- α-cristobalite SiO2(101) slab with 4.9 single Si–OH groups per square nanometer of surface, reaction O-Ge(OMe)3* + Se(SiMe3)2 → O-Ge(OMe)2(Se(SiMe3))* + SiMe3(OMe) (ligand swap with a co-reactant; following O-H* + Ge(OMe)4 → O-Ge(OMe)3* + MeOH; the grafted Ge is bonded to one O of the surface), A_cell = 1.63 nm²: rev-vdW-DF2//r²SCAN+rVV10 (remark: not checked against measurements) pre-reaction adsorption energy (negative = energetically favorable) -0.63 eV, reaction energy after byproduct desorption, relative to the separated reactants -0.94 eV, reaction energy from separated reactants to separated products at the most favorable site found -1.03 eV, net energy change for adsorption plus surface reaction, starting from separated reactants and excluding product desorption -1.41 eV, gaseous product desorption energy 0.47 eV